Relaxed structures from a DFT study of Pd on In's site in InP (F-43m)

They can include metastable forms and reference structures, such as a clean host or a free molecule. Learned potentials proposed many of the starting structures, and made any amorphous part.

A periodic cell (In107P108Pd, charge -2, net moment 1 μB), relaxed in HSE06:
216
Lattice="0 0 17.7201 0 17.7203 0 -17.7203 0 0" pbc="T T T"
In -8.862 2.944 0.002
In -11.83 5.889 0.009
In -0.005 5.883 0.005
In -14.771 8.858 0.002
In -8.858 8.863 0.001
In -2.951 8.859 0
In -17.718 11.831 -0.002
In -5.884 11.838 0.004
In -8.861 14.775 0
In -2.852 14.85 0.022
In -11.85 17.715 0.005
In -14.863 2.877 0.071
P -1.294 16.371 1.347
P -16.374 1.384 1.459
P -10.348 1.473 1.475
P -4.399 1.481 1.465
P -13.313 4.41 1.472
P -7.381 4.424 1.477
P -1.477 4.413 1.48
P -16.245 7.378 1.477
P -10.337 7.379 1.474
P -4.432 7.382 1.478
P -13.288 10.335 1.477
P -7.375 10.349 1.471
P -1.475 10.339 1.474
P -16.238 13.294 1.476
P -10.341 13.297 1.477
P -4.391 13.326 1.455
P -13.329 16.245 1.476
P -7.375 16.249 1.471
In -8.861 0 2.945
In -14.819 0.055 2.922
In -17.67 2.939 2.94
In -5.884 2.937 2.937
In -2.943 5.893 2.94
In -5.903 8.866 2.948
In 0 8.859 2.95
In -14.774 11.821 2.944
In -8.856 11.825 2.947
In -2.947 11.833 2.945
In -11.838 14.785 2.936
In -5.88 14.778 2.942
In -0.018 14.823 2.897
In -2.85 17.698 2.868
In -11.827 2.952 2.955
In -14.765 5.9 2.957
In -8.857 5.902 2.95
In -11.811 8.861 2.951
P -13.288 1.474 4.437
P -7.379 1.477 4.423
P -1.469 1.487 4.424
P -10.336 4.429 4.429
P -4.429 4.429 4.428
P -13.285 7.386 4.432
P -7.382 7.386 4.426
P -1.479 7.383 4.429
P -16.242 10.336 4.43
P -10.331 10.342 4.427
P -4.426 10.346 4.423
P -13.291 13.292 4.429
P -7.372 13.301 4.42
P -1.463 13.308 4.412
P -16.238 16.245 4.425
P -10.341 16.244 4.424
P -4.39 16.266 4.393
P -16.24 4.449 4.451
In -17.718 0.002 5.889
In -11.815 0.004 5.904
In -8.858 2.949 5.902
In -2.946 2.943 5.897
In -14.763 2.956 5.904
In -11.813 5.904 5.907
In -5.904 5.904 5.901
In 0 5.913 5.914
In -14.768 8.86 5.906
In -8.859 8.862 5.904
In -2.952 8.866 5.899
In -11.814 11.819 5.901
In -5.903 11.821 5.9
In -0.002 11.827 5.893
In -14.775 14.777 5.898
In -8.856 14.773 5.895
In -2.947 14.775 5.887
In -5.883 17.717 5.882
P -16.243 1.477 7.384
P -10.335 1.477 7.386
P -4.431 1.477 7.383
P -13.287 4.431 7.391
P -7.385 4.431 7.381
P -1.479 4.43 7.385
P -16.241 7.387 7.392
P -10.335 7.385 7.384
P -4.43 7.387 7.379
P -13.287 10.338 7.383
P -7.381 10.341 7.379
P -1.476 10.343 7.377
P -16.242 13.291 7.384
P -10.331 13.294 7.379
P -4.426 13.298 7.374
P -13.288 16.243 7.385
P -7.375 16.249 7.371
P -1.475 16.246 7.381
In -14.771 -0.001 8.863
In -8.858 -0.001 8.857
In -2.95 0 8.862
In -11.817 2.947 8.868
In -0.002 2.949 8.863
In -5.91 2.95 8.86
In -14.77 5.9 8.868
In -8.862 5.904 8.862
In -2.955 5.906 8.859
In -11.816 8.858 8.862
In -5.906 8.862 8.858
In -0.004 8.864 8.857
In -14.768 11.814 8.86
In -8.859 11.817 8.858
In -2.952 11.821 8.855
In -11.811 14.769 8.86
In -5.903 14.772 8.854
In 0 14.771 8.861
P -13.296 1.475 10.346
P -7.391 1.477 10.338
P -1.478 1.475 10.343
P -16.244 4.424 10.346
P -10.34 4.428 10.342
P -4.436 4.432 10.333
P -13.29 7.38 10.341
P -7.385 7.385 10.336
P -1.478 7.386 10.334
P -16.241 10.329 10.333
P -10.335 10.337 10.336
P -4.43 10.341 10.333
P -13.285 13.289 10.335
P -7.382 13.294 10.334
P -1.48 13.291 10.337
P -16.245 16.244 10.342
P -10.338 16.247 10.342
P -4.432 16.243 10.338
In -5.907 0.005 11.817
In -14.789 2.931 11.842
In -8.87 2.946 11.824
In -2.959 2.955 11.821
In -11.823 5.896 11.824
In -5.911 5.904 11.816
In -0.008 5.902 11.818
In -14.77 8.853 11.82
In -8.862 8.859 11.817
In -2.955 8.861 11.814
In -11.813 11.813 11.816
In -5.904 11.82 11.816
In 0 11.807 11.808
In -14.765 14.764 11.821
In -8.857 14.77 11.818
In -2.943 14.781 11.828
In -11.831 17.711 11.832
In -0.005 17.716 11.838
P -16.261 1.469 13.321
P -10.35 1.474 13.303
P -4.436 1.475 13.284
P -13.3 4.421 13.299
P -7.391 4.428 13.292
P -1.479 4.431 13.289
P -16.244 7.375 13.297
P -10.34 7.379 13.292
P -4.436 7.387 13.288
P -13.287 10.329 13.29
P -7.385 10.339 13.289
P -1.479 10.335 13.29
P -16.24 13.27 13.272
P -10.336 13.292 13.291
P -4.429 13.292 13.291
P -13.314 16.249 13.311
P -7.381 16.243 13.296
P -1.478 16.241 13.308
In -8.862 -0.001 14.776
In -2.901 0.065 14.804
In -11.853 2.926 14.795
In -0.074 2.902 14.819
In -5.898 2.954 14.766
In -14.788 5.879 14.79
In -8.87 5.896 14.774
In -2.959 5.9 14.765
In -11.817 8.853 14.773
In -5.911 8.86 14.77
In -0.002 8.857 14.771
In -14.763 11.816 14.765
In -8.858 11.819 14.771
In -2.947 11.822 14.776
In -17.672 14.78 14.781
In -11.827 14.766 14.768
In -5.884 14.784 14.783
In -14.864 17.651 14.845
P -7.377 1.474 16.246
P -10.35 4.417 16.246
P -4.436 4.436 16.246
P -13.296 7.374 16.245
P -7.391 7.382 16.244
P -1.478 7.378 16.245
P -16.243 10.337 16.243
P -10.335 10.334 16.243
P -4.432 10.337 16.244
P -13.288 13.283 16.246
P -7.379 13.297 16.244
P -1.47 13.295 16.233
P -10.348 16.246 16.248
P -4.399 16.254 16.239
P -1.409 1.391 16.329
P -13.343 1.46 16.261
P -16.26 4.4 16.252
P -16.375 16.26 16.338
Pd -17.666 0.024 17.695
In -5.874 0.002 17.718
In -2.901 2.917 17.655
In -5.907 5.904 17.716
In -11.815 11.816 17.716
In -14.819 14.797 17.666

A periodic cell (In107P108Pd, charge -1, net moment 2 μB), relaxed in HSE06:
216
Lattice="0 0 17.7201 0 17.7203 0 -17.7203 0 0" pbc="T T T"
In -14.834 2.882 0.019
In -8.858 2.949 0
In -11.833 5.886 0.003
In -14.77 8.857 0.002
In -8.864 8.864 0.002
In -2.949 8.858 0
In -17.714 11.824 0.006
In -11.818 11.818 0.003
In -5.886 11.833 0.003
In -8.857 14.77 0.002
In -2.883 14.835 0.018
In -11.823 17.714 0.006
P -16.326 1.313 1.392
P -1.314 16.33 1.389
P -10.337 1.474 1.477
P -4.408 1.479 1.463
P -13.321 4.397 1.466
P -7.379 4.426 1.476
P -1.479 4.407 1.463
P -16.246 7.376 1.474
P -10.342 7.373 1.473
P -4.426 7.379 1.476
P -13.287 10.331 1.479
P -7.372 10.342 1.473
P -1.474 10.337 1.477
P -16.232 13.284 1.487
P -10.331 13.287 1.479
P -4.397 13.321 1.465
P -13.283 16.232 1.488
P -7.377 16.246 1.475
In -14.789 0.002 2.929
In -17.701 2.881 2.884
In -11.825 2.947 2.95
In -5.889 2.941 2.941
In -14.772 5.89 2.948
In -8.859 5.9 2.95
In -2.941 5.889 2.94
In -5.9 8.859 2.95
In -2.946 11.825 2.949
In -5.89 14.772 2.948
In -0.002 14.793 2.927
In -2.882 17.702 2.884
In -17.718 8.857 2.95
In -11.813 8.853 2.953
In -14.765 11.81 2.956
In -8.852 11.813 2.953
In -11.809 14.764 2.956
In -8.857 17.718 2.951
P -13.296 1.467 4.424
P -7.377 1.476 4.425
P -1.469 1.469 4.419
P -16.255 4.396 4.399
P -10.34 4.425 4.425
P -4.426 4.426 4.426
P -13.294 7.374 4.427
P -7.382 7.383 4.425
P -1.476 7.376 4.425
P -16.242 10.331 4.433
P -10.334 10.334 4.429
P -4.425 10.341 4.425
P -13.285 13.285 4.435
P -7.374 13.294 4.426
P -1.466 13.298 4.422
P -16.233 16.233 4.435
P -10.331 16.242 4.433
P -4.397 16.255 4.399
In -14.771 2.947 5.895
In -8.86 2.948 5.901
In -2.943 2.944 5.894
In -17.717 5.886 5.887
In -11.816 5.901 5.905
In -5.903 5.903 5.9
In -14.768 8.853 5.907
In -8.858 8.858 5.905
In -2.948 8.86 5.9
In -17.718 11.82 5.901
In -11.811 11.811 5.91
In -5.901 11.816 5.905
In -14.765 14.765 5.91
In -8.852 14.767 5.908
In -2.946 14.771 5.895
In -17.714 17.714 5.896
In -11.819 17.718 5.902
In -5.886 17.717 5.887
P -16.244 1.474 7.383
P -10.341 1.475 7.38
P -4.425 1.475 7.379
P -13.295 4.425 7.38
P -7.386 4.43 7.377
P -1.475 4.425 7.379
P -16.248 7.372 7.378
P -10.339 7.382 7.381
P -4.43 7.386 7.377
P -13.292 10.334 7.386
P -7.382 10.339 7.381
P -1.475 10.341 7.379
P -16.242 13.287 7.389
P -10.334 13.291 7.386
P -4.425 13.296 7.38
P -13.288 16.242 7.389
P -7.372 16.248 7.378
P -1.474 16.244 7.383
In -8.864 -0.002 8.856
In -2.949 0 8.862
In -11.82 2.948 8.861
In 0 2.949 8.862
In -5.908 2.951 8.853
In -14.771 5.9 8.861
In -8.862 5.905 8.858
In -2.951 5.908 8.853
In -11.815 8.858 8.862
In -5.905 8.862 8.858
In 0.002 8.864 8.856
In -14.768 11.813 8.867
In -8.858 11.815 8.862
In -2.948 11.82 8.86
In -17.718 14.77 8.863
In -11.813 14.767 8.867
In -5.899 14.771 8.861
In -14.77 17.718 8.863
P -13.296 1.476 10.344
P -7.39 1.478 10.33
P -1.477 1.477 10.342
P -16.244 4.425 10.342
P -10.343 4.43 10.334
P -4.435 4.435 10.327
P -13.295 7.382 10.338
P -7.387 7.387 10.333
P -1.478 7.39 10.33
P -16.248 10.342 10.347
P -10.339 10.339 10.338
P -4.43 10.343 10.334
P -13.294 13.294 10.346
P -7.382 13.295 10.337
P -1.476 13.296 10.344
P -16.246 16.246 10.344
P -10.342 16.248 10.347
P -4.425 16.244 10.342
In -5.911 0.004 11.809
In -0.002 0.002 11.832
In -14.781 2.94 11.833
In -8.867 2.951 11.812
In -2.96 2.96 11.812
In -11.821 5.903 11.817
In -5.909 5.909 11.811
In -0.005 5.91 11.81
In -14.771 8.859 11.82
In -8.862 8.862 11.815
In -2.951 8.867 11.812
In -17.717 11.833 11.834
In -11.816 11.815 11.819
In -5.903 11.821 11.817
In -14.772 14.772 11.83
In -8.859 14.77 11.82
In -2.94 14.78 11.832
In -11.833 17.717 11.834
P -16.258 1.478 13.315
P -10.341 1.475 13.295
P -4.445 1.485 13.275
P -13.294 4.426 13.295
P -7.394 4.435 13.284
P -1.485 4.444 13.276
P -16.244 7.378 13.294
P -10.343 7.386 13.29
P -4.435 7.394 13.285
P -13.295 10.34 13.295
P -7.385 10.343 13.29
P -1.475 10.341 13.295
P -16.255 13.321 13.323
P -10.34 13.295 13.295
P -4.426 13.294 13.294
P -7.379 16.244 13.294
P -13.32 16.255 13.323
P -1.478 16.258 13.315
In -8.858 0 14.771
In -2.937 0.061 14.785
In -11.826 2.944 14.776
In -0.062 2.934 14.787
In -5.909 2.961 14.759
In -14.781 5.888 14.78
In -8.867 5.908 14.768
In -2.961 5.909 14.76
In -11.82 8.86 14.772
In -5.908 8.867 14.768
In 0 8.858 14.771
In -14.77 11.824 14.773
In -8.86 11.82 14.772
In -2.943 11.826 14.776
In -17.7 14.835 14.839
In -11.824 14.77 14.773
In -5.889 14.78 14.779
In -14.834 17.7 14.839
P -7.379 1.477 16.243
P -16.258 4.406 16.242
P -10.341 4.425 16.245
P -4.447 4.446 16.235
P -13.296 7.376 16.244
P -7.391 7.391 16.242
P -1.477 7.379 16.243
P -16.243 10.337 16.246
P -10.34 10.34 16.245
P -4.425 10.341 16.245
P -7.377 13.295 16.244
P -10.337 16.243 16.246
P -4.408 16.257 16.242
P -1.449 1.445 16.278
P -13.3 1.469 16.251
P -13.295 13.295 16.253
P -1.469 13.3 16.251
P -16.324 16.325 16.409
In -5.889 0.002 17.718
Pd -0.035 0.039 17.678
In -2.939 2.938 17.66
In -5.912 5.912 17.716
In -0.002 5.889 17.718
In -14.787 14.788 17.718

A periodic cell (In107P108Pd, net moment 3 μB), relaxed in HSE06:
216
Lattice="0 0 17.7201 0 17.7203 0 -17.7203 0 0" pbc="T T T"
In -11.817 0 0
In -5.904 0 0
In -14.8 2.921 0
In -2.917 2.917 0
In -8.86 2.951 0
In -11.824 5.896 -0.001
In -5.894 5.894 0
In 0 5.904 0
In -14.769 8.86 0
In -8.86 8.86 -0.001
In -2.951 8.86 0
In -11.825 11.825 0
In -5.896 11.824 -0.001
In 0 11.817 0
In -8.86 14.769 0
In -2.921 14.8 0
Pd -17.716 17.716 0.005
P -16.333 1.392 1.387
P -1.392 16.333 1.387
P -10.338 1.476 1.476
P -4.426 1.474 1.475
P -13.309 4.411 1.472
P -7.382 4.428 1.476
P -1.474 4.426 1.475
P -16.244 7.383 1.476
P -10.342 7.378 1.474
P -4.428 7.382 1.476
P -13.293 10.339 1.476
P -7.378 10.342 1.474
P -1.476 10.338 1.476
P -16.246 13.296 1.474
P -10.339 13.293 1.476
P -4.411 13.309 1.472
P -13.296 16.246 1.474
P -7.383 16.244 1.476
In -14.802 0.003 2.918
In -2.921 -0.001 2.921
In 0.001 2.921 2.92
In -0.003 14.802 2.918
In -8.86 0 2.951
In -11.819 2.95 2.951
In -5.903 2.952 2.952
In -14.77 5.901 2.95
In -8.86 5.905 2.951
In -2.952 5.903 2.952
In -11.815 8.86 2.951
In -5.905 8.86 2.951
In 0 8.86 2.951
In -14.77 11.819 2.951
In -8.86 11.815 2.951
In -2.95 11.819 2.951
In -11.819 14.77 2.951
In -5.901 14.77 2.95
P -13.31 1.472 4.41
P -7.382 1.476 4.428
P -1.475 1.475 4.426
P -16.248 4.411 4.411
P -10.34 4.427 4.427
P -4.429 4.429 4.429
P -13.293 7.381 4.427
P -7.383 7.383 4.428
P -1.476 7.382 4.428
P -16.244 10.339 4.427
P -10.337 10.337 4.428
P -4.427 10.339 4.427
P -13.291 13.291 4.429
P -7.381 13.293 4.427
P -1.472 13.31 4.41
P -16.246 16.246 4.424
P -10.339 16.244 4.427
P -4.411 16.248 4.411
In -11.825 0 5.895
In -5.896 0.001 5.896
In 0 0 5.903
In -14.77 2.95 5.901
In -8.861 2.951 5.906
In -2.952 2.952 5.903
In -11.815 5.906 5.905
In -5.906 5.906 5.907
In -0.001 5.896 5.896
In -14.769 8.86 5.905
In -8.86 8.86 5.906
In -2.951 8.861 5.906
In -11.814 11.814 5.906
In -5.906 11.815 5.905
In 0 11.825 5.895
In -14.77 14.77 5.901
In -8.86 14.769 5.905
In -2.95 14.77 5.901
P -16.244 1.476 7.382
P -10.342 1.473 7.378
P -4.428 1.476 7.382
P -13.293 4.427 7.381
P -7.383 4.428 7.384
P -1.476 4.428 7.382
P -16.246 7.378 7.378
P -10.337 7.383 7.383
P -4.428 7.383 7.384
P -13.292 10.337 7.383
P -7.383 10.337 7.383
P -1.473 10.342 7.378
P -16.244 13.293 7.381
P -10.337 13.292 7.383
P -4.427 13.293 7.381
P -13.293 16.244 7.381
P -7.378 16.246 7.378
P -1.476 16.244 7.382
In -14.769 0 8.86
In -8.86 0.001 8.86
In -2.951 0 8.86
In -11.815 2.951 8.859
In -5.905 2.951 8.861
In 0 2.951 8.86
In -14.769 5.905 8.86
In -8.86 5.906 8.86
In -2.951 5.905 8.861
In -11.815 8.86 8.86
In -5.906 8.86 8.86
In -0.001 8.86 8.86
In -14.769 11.815 8.86
In -8.86 11.814 8.86
In -2.951 11.815 8.859
In -11.816 14.769 8.86
In -5.905 14.769 8.86
In 0 14.769 8.86
P -13.292 1.476 10.338
P -7.377 1.473 10.343
P -1.476 1.476 10.338
P -16.244 4.428 10.338
P -10.336 4.428 10.337
P -4.426 4.426 10.341
P -13.292 7.383 10.337
P -7.382 7.382 10.338
P -1.473 7.377 10.343
P -16.246 10.342 10.342
P -10.337 10.337 10.337
P -4.428 10.336 10.337
P -13.293 13.293 10.339
P -7.383 13.292 10.337
P -1.476 13.292 10.338
P -16.244 16.244 10.337
P -10.342 16.246 10.342
P -4.428 16.244 10.338
In -11.824 0.001 11.824
In -5.894 0 11.826
In 0 0 11.816
In -2.95 2.95 11.821
In -14.769 2.952 11.817
In -8.859 2.951 11.815
In -11.814 5.906 11.814
In -5.905 5.905 11.815
In 0 5.894 11.826
In -14.769 8.86 11.815
In -8.86 8.86 11.814
In -2.951 8.859 11.815
In -11.815 11.815 11.814
In -5.906 11.814 11.814
In -0.001 11.824 11.824
In -14.77 14.77 11.819
In -8.86 14.769 11.815
In -2.952 14.769 11.817
P -16.245 1.474 13.294
P -10.338 1.476 13.292
P -4.408 1.47 13.312
P -13.291 4.429 13.291
P -7.38 4.426 13.294
P -1.47 4.408 13.312
P -16.244 7.382 13.292
P -10.336 7.383 13.292
P -4.426 7.379 13.294
P -13.293 10.339 13.293
P -7.383 10.336 13.292
P -1.476 10.338 13.292
P -16.248 13.309 13.309
P -10.339 13.293 13.293
P -4.429 13.291 13.291
P -13.309 16.248 13.309
P -7.382 16.244 13.292
P -1.474 16.245 13.294
In -14.8 -0.001 14.799
In -8.86 0 14.769
In -2.917 0 14.803
In -5.899 2.95 14.77
In 0 2.917 14.803
In -11.817 2.952 14.768
In -14.769 5.903 14.768
In -8.859 5.905 14.769
In -2.95 5.899 14.77
In -11.815 8.861 14.769
In -5.905 8.859 14.769
In 0 8.86 14.769
In -14.77 11.819 14.77
In -8.861 11.815 14.769
In -2.952 11.817 14.768
In -11.819 14.77 14.77
In -5.903 14.769 14.768
In 0 14.8 14.799
P -13.294 1.475 16.245
P -7.382 1.476 16.244
P -16.245 4.426 16.246
P -10.338 4.428 16.244
P -4.408 4.408 16.25
P -13.292 7.382 16.244
P -7.377 7.377 16.247
P -1.476 7.382 16.244
P -16.244 10.338 16.244
P -10.342 10.342 16.247
P -4.428 10.338 16.244
P -13.31 13.31 16.248
P -7.382 13.292 16.244
P -1.475 13.294 16.245
P -10.338 16.244 16.244
P -4.426 16.245 16.246
P -1.381 1.381 16.339
P -16.333 16.333 16.328
In -14.802 14.802 17.717

A periodic cell (In107P108Pd, charge +1, net moment 2 μB), relaxed in HSE06:
216
Lattice="0 0 17.7201 0 17.7203 0 -17.7203 0 0" pbc="T T T"
In -5.907 0.002 -0.001
In -8.861 2.949 0.002
In -2.923 2.937 0.002
In -11.834 5.886 0
In -5.898 5.896 0.001
In -0.006 5.916 0.005
In -14.767 8.86 0.002
In -8.859 8.861 -0.001
In -2.954 8.86 0
In -17.717 11.804 0.001
In -11.823 11.823 0.003
In -14.795 14.782 0.006
In -8.861 14.77 0.001
In -11.816 17.713 0.007
P -16.384 1.367 1.432
P -1.312 16.37 1.362
P -10.341 1.474 1.476
P -4.423 1.481 1.467
P -13.33 4.393 1.476
P -7.382 4.426 1.475
P -1.478 4.435 1.479
P -16.244 7.385 1.478
P -10.345 7.372 1.472
P -4.431 7.384 1.475
P -13.288 10.335 1.476
P -1.476 10.335 1.476
P -7.371 10.353 1.47
P -16.238 13.278 1.476
P -10.339 13.295 1.476
P -4.381 13.337 1.463
P -13.303 16.243 1.477
P -7.382 16.247 1.473
In -2.898 0.041 2.912
In -5.906 8.866 2.949
In -8.856 11.82 2.949
In -2.943 11.823 2.944
In -17.679 14.793 2.929
In -5.892 14.78 2.941
In -14.796 17.71 2.939
In -8.861 0 2.951
In -11.82 2.947 2.951
In -5.904 2.957 2.954
In -0.018 2.954 2.952
In -14.771 5.906 2.953
In -8.86 5.905 2.951
In -2.96 5.913 2.957
In -11.81 8.859 2.952
In 0 8.86 2.955
In -14.758 11.806 2.96
In -11.818 14.766 2.954
P -13.311 1.473 4.414
P -7.38 1.476 4.424
P -1.471 1.485 4.445
P -16.243 4.421 4.423
P -10.341 4.426 4.425
P -4.432 4.432 4.431
P -13.29 7.381 4.427
P -7.384 7.386 4.425
P -1.477 7.384 4.429
P -16.243 10.336 4.43
P -10.331 10.339 4.426
P -4.424 10.348 4.421
P -13.287 13.288 4.432
P -7.371 13.301 4.419
P -1.467 13.322 4.399
P -16.238 16.244 4.446
P -10.339 16.245 4.425
P -4.384 16.257 4.387
In -17.718 0 5.918
In -5.886 0.007 5.885
In -14.768 2.951 5.908
In -8.861 2.951 5.905
In -2.962 2.963 5.916
In -11.813 5.905 5.907
In -5.91 5.911 5.908
In -0.006 5.903 5.904
In -14.766 8.858 5.908
In -8.859 8.862 5.906
In -2.953 8.866 5.904
In -17.714 11.828 5.892
In -11.808 11.812 5.908
In -5.904 11.819 5.902
In -14.757 14.759 5.916
In -8.856 14.771 5.9
In -2.944 14.776 5.898
In -11.823 17.717 5.897
P -16.242 1.478 7.388
P -10.342 1.473 7.378
P -4.431 1.476 7.384
P -13.291 4.427 7.384
P -7.386 4.429 7.382
P -1.477 4.432 7.387
P -16.244 7.379 7.381
P -10.337 7.383 7.382
P -4.429 7.388 7.381
P -13.288 10.336 7.383
P -7.381 10.341 7.379
P -1.472 10.348 7.373
P -16.243 13.29 7.385
P -10.331 13.294 7.38
P -4.424 13.299 7.373
P -13.288 16.244 7.386
P -7.372 16.25 7.368
P -1.476 16.244 7.387
In -8.859 0.001 8.859
In -2.954 0 8.861
In -11.814 2.95 8.862
In -5.912 2.953 8.863
In -0.002 2.953 8.862
In -14.769 5.904 8.863
In -8.862 5.906 8.861
In -2.956 5.91 8.862
In -11.813 8.859 8.861
In -5.908 8.862 8.859
In -0.003 8.862 8.858
In -14.766 11.811 8.862
In -8.859 11.815 8.859
In -2.953 11.816 8.854
In -11.809 14.768 8.861
In -5.906 14.771 8.855
In 0.001 14.765 8.86
In -14.767 17.718 8.861
P -13.294 1.473 10.342
P -7.382 1.473 10.345
P -1.479 1.478 10.336
P -16.246 4.426 10.342
P -10.339 4.427 10.34
P -4.432 4.43 10.338
P -13.291 7.381 10.339
P -7.384 7.384 10.337
P -1.475 7.379 10.342
P -16.244 10.338 10.341
P -10.336 10.338 10.337
P -4.429 10.339 10.333
P -13.289 13.291 10.338
P -7.383 13.295 10.334
P -1.477 13.291 10.336
P -16.243 16.242 10.335
P -10.343 16.247 10.347
P -4.431 16.245 10.336
In -11.831 0 11.832
In -5.898 -0.001 11.824
In -8.865 2.95 11.819
In -14.769 2.952 11.816
In -2.955 2.952 11.814
In -11.815 5.905 11.816
In -5.911 5.906 11.815
In -0.001 5.897 11.824
In -14.769 8.857 11.816
In -8.862 8.859 11.814
In -2.956 8.859 11.812
In -11.813 11.813 11.815
In -5.91 11.813 11.81
In -0.005 11.816 11.816
In -14.769 14.766 11.812
In -8.859 14.769 11.816
In -2.959 14.763 11.807
In -0.005 17.716 11.803
P -16.257 1.469 13.293
P -10.346 1.472 13.3
P -4.412 1.476 13.307
P -13.296 4.424 13.296
P -7.385 4.425 13.295
P -1.48 4.411 13.309
P -16.246 7.378 13.295
P -10.338 7.381 13.294
P -4.431 7.382 13.292
P -13.291 10.336 13.293
P -7.386 10.338 13.291
P -1.476 10.335 13.29
P -16.241 13.297 13.297
P -10.34 13.294 13.294
P -4.431 13.29 13.289
P -13.326 16.243 13.323
P -7.382 16.246 13.295
P -1.477 16.242 13.284
In -14.821 0.004 14.803
In -8.861 -0.001 14.772
In -17.717 2.931 14.787
In -11.828 2.947 14.773
In -5.903 2.951 14.77
In -14.769 5.903 14.768
In -8.865 5.902 14.771
In -2.955 5.906 14.769
In -11.814 8.858 14.77
In -5.911 8.858 14.768
In -0.001 8.859 14.768
In -14.768 11.812 14.769
In -8.86 11.815 14.769
In -2.96 11.807 14.759
In -11.819 14.768 14.773
In -5.903 14.767 14.764
In -0.014 14.77 14.763
In -2.922 17.718 14.781
P -7.383 1.476 16.244
P -10.346 4.42 16.248
P -4.412 4.413 16.245
P -13.295 7.377 16.247
P -7.382 7.376 16.247
P -1.479 7.384 16.243
P -16.242 10.333 16.243
P -10.342 10.342 16.248
P -4.43 10.337 16.244
P -13.31 13.306 16.246
P -7.38 13.297 16.245
P -1.468 13.28 16.236
P -10.34 16.244 16.246
P -4.422 16.255 16.241
P -1.388 1.378 16.342
P -13.313 1.46 16.258
P -16.258 4.425 16.251
P -16.376 16.291 16.345
Pd -17.695 0.008 17.711
In -14.825 2.91 17.713
In -5.884 11.838 17.714
In -2.894 14.815 17.681
